Simulation summary

Ga2AsBi (space group R3m), (11-20) surface, 8.4 Å film; DFT (LDA); conduction band minimum below the vacuum level: 4.10 eV